Calculated properties

According to HSE, orthorhombic Cd4ZnSe2Te3 (Imm2, orthorhombic) has a theoretical band gap Eg of 1.37 eV. At the PBEsol+SOC level, the Nb(Ge) defect in kesterite Cu2ZnGeS4 (substitution level 1/4) shows a total magnetic moment per cell of 0.936 Bohr magnetons, a maximum atom-resolved spin moment of 0.632 Bohr magnetons and a maximum absolute m_orb over all atomic sites of 0.033 Bohr magnetons. At the SOGGA level, monoclinic PtNb2S4Se2 (C2/m, monoclinic) shows a density of states within about 0.2 eV of the Fermi energy of 0.188 states/eV per atom. According to r²SCAN, monoclinic InGaAl2P2Sb2 (Cm, monoclinic) has an average distance between Sb and its 4 nearest neighbours of 2.665 Å. At the HSE level, tetragonal Ba3Sr3La2In8 (I4/mmm, tetragonal) shows a cell volume per atom of 34.9 Å3/atom. According to vdW-DF2, tetragonal Cr4Al5 (I4/mmm, tetragonal) has a density of states within about 0.4 eV of the Fermi energy of 1.083 states/eV per atom, a DOS spin polarization near EF of 0.55 % and a maximum atom-resolved spin moment of 0.659 Bohr magnetons. According to DFT-LDA, hexagonal Sc5Sn3 (P6_3/mcm, hexagonal) has a density of states within about 0.4 eV of the Fermi energy of 0.804 states/eV per atom. According to GGA-PBEsol, the (11-20) surface of KOsF6 (R-3) (7.5 Å film) has an E_vac − E_CBM of 5.85 eV. According to GGA-PBEsol, the neutral V(Ru) defect in tetragonal Ru2CuZn9 (P4/mmm, tetragonal) (48-atom supercell, referenced to the pure elements) has a formation enthalpy of 0.70 eV. According to r²SCAN, triclinic Cd3Hg3S5Se (P1, triclinic) has a unit-cell edge length a of 4.208 Å, a unit-cell parameter b of 8.410 Å and a lattice constant c of 9.387 Å. At the MS1 level, a sheet of As2Se3 (P-3m1) (1 layer) shows a theoretical band gap Eg of 0.85 eV. When bulk As2Se3 (amorphous) is measured, the optical gap is 1.76 eV (Tauc plot). According to r²SCAN, monoclinic GaAl3AsP2Bi (Cm, monoclinic) has an electron effective mass m* of 0.21 mₑ. At the HSE level, tetragonal Cu2BiInSe4 (I-42m, tetragonal) shows a theoretical maximum bandgap in the neighbourhood of the Fermi energy of 1.300 eV and a theoretical HOMO-LUMO energy gap ΔEHL of 1.300 eV. According to HSE, the Ta(Hf) defect in tetragonal SrHfO3 (I4/mcm, tetragonal) (x_Ta = 12.5%) (remark: doubtful) has a total magnetic moment per cell of 1 Bohr magnetons and a maximum atom-resolved spin moment of 0.328 Bohr magnetons. According to MS2, the Te(Sb) defect in rhombohedral Sr2SbBr (R-3m, rhombohedral) (substitution level 1/7) has a theoretical maximum bandgap in the neighbourhood of the Fermi energy of 1.309 eV and a theoretical HOMO-LUMO energy gap ΔEHL of 0.000 eV. At the v2-sregTM level, a (100)-oriented tetragonal Ni3Sn surface (I4/mmm, tetragonal) (7.5 Å thick film) shows a density of states within about 0.2 eV of the Fermi energy of 1.195 states/eV per atom.